formula	case	method	remark	relative energy of substitutional H, referenced to the most stable H state there [eV]	energy of H in the interstitial position above its ground-state configuration there [eV]
H migration along the fcc Rh Σ11 (113)[1$\bar{1}$0] symmetric tilt GB	-	DFT (PBEsol)	the same calculation in r2SCAN missed its lab check	1.51	0.00
hydrogen diffusion in bulk face-centered cubic silver	-	DFT (PBEsol)	the same calculation in r2SCAN missed its lab check	0.86	0.00
interfacial diffusion of H along the N-terminated Rh(111)–TiN(111) coincidence boundary	matched at 16:13 surface cells, rotated by 13.9°, TiN strained by -0.4% and -0.4%	r2SCAN meta-GGA	this method missed its lab check; an idealized interface	0.03	0.00
H diffusion along the coincidence interface of Ru(0001) with Ti-terminated TiN(111)	matched at 16:13 surface cells, rotated by 13.9°, TiN strained by 0.3% and 0.3%	DFT (PBEsol)	the same calculation in r2SCAN missed its lab check; an idealized interface	1.73	0.00
hydrogen diffusion in bulk face-centered cubic aluminum	-	RPBE	the same calculation in r2SCAN missed its lab check	0.30	0.00
H transport along the (11$\bar{2}$2)/[1$\bar{1}$00] symmetric tilt grain boundary in hexagonal close-packed Ru	-	DFT (PBEsol)	the same calculation in r2SCAN missed its lab check	2.17	0.00